formula & symmetry & method & result \\
\hline
triclinic C$_{26}$H$_{10}$F$_{8}$ & P$\bar{1}$ & r2SCAN+rVV10 & average atomic basin volume of carbon from Bader analysis 9.3 Å^3; average atomic basin volume of hydrogen from Bader analysis 7.0 Å^3; average atomic basin volume of fluorine from Bader analysis 15.6 Å^3 \\
Th5Pb3 & P63/mcm & r2SCAN meta-GGA & unscreened Drude plasma energy 2.79 eV; minimum principal-axis bare plasma energy ħω_p,min 2.22 eV; energy of the lowest plasmon mode 12.25 eV; percentage of solar radiation absorbed by an opaque slab 43 %; T$_{lum}$ (film thickness 10 nm) 21 %; width of the hyperbolic frequency range 0.00 eV \\
monoclinic Sm$_{4}$Mg$_{7}$Ge$_{6}$ (samarium magnesium germanide) & C2/m & r2SCAN meta-GGA & average Sm Bader charge 1.41 e; average Mg Bader charge 1.49 e; average Ge Bader charge -2.68 e \\
K2Ce2MgSe6 & C2/m & HSE06 hybrid DFT & theoretical lowest direct bandgap 2.05 eV; theoretical fundamental gap including spin–orbit effects 1.82 eV; theoretical minimum vertical band gap in the presence of SOC 1.83 eV \\